DFT results

## Ti3MoSi4 (titanium molybdenum silicide) (Pm), +3% uniaxial strain along [010]
r²SCAN results
density of states within about 0.2 eV of the Fermi level: 0.616 states/eV per atom

## PbSiAs2 (P3m1)
rev-vdW-DF2 results
density of states within about 0.2 eV of the Fermi level: 0.351 states/eV per atom
mean Fermi velocity: 6.385 10⁵ m/s